First-principles data

We ran optB88-vdW//r²SCAN+rVV10 on the reaction Hf(NMe2)4 → C8H23HfN4* + H* (by C-H scission; Hf(NMe2)4 = tetrakis(dimethylamido)hafnium) on bare Ru(0001) (1.01 nm² cell) (remark: not checked against measurements) and found that its reaction energy (from the separated reactants to the adsorbed products) is -3.55 eV.
We ran DD-PBE0 on interstitial O in amorphous In-Ga oxide (In:Ga = 1:2) (at a site where it rests at charge 0 as a peroxide ion, with O bonded to Ga at 1.95 Å, In at 2.36 Å, and O bonded to Ga at 1.91 Å, In at 2.17 Å) (remark: a learned potential made the glass; not checked against measurements, and a related check on crystals missed; a single hole may be bound too weakly; one site in one model; includes a lasting rearrangement of the glass) and found that its transition level below conduction band (0/-1) is 1.63 eV, its transition level below conduction band (-1/-2) is 1.95 eV, its transition level above valence band (0/-1) is 2.21 eV and its transition level above valence band (-1/-2) is 1.89 eV.